Calculations on In2SbAl2As5 [R3m] (at the lattice parameters of In2GaAl2As5) with PBEsol yield a mean density of states in a window of roughly ±0.2 eV centred on EF of 0.289 states/eV per atom.

Calculations on ScAlSb2 [P4/mmm] with PBEsol yield a mean density of states in a window of roughly ±0.2 eV centred on EF of 0.407 states/eV per atom, an average Fermi velocity of 5.572 10⁵ m/s, a G_VRH of 24.05 GPa, a Young's modulus (Voigt–Reuss–Hill average) of 64.44 GPa, a stiffness matrix element C11 of 105.5 GPa and a stiffness matrix element C12 of 73.05 GPa.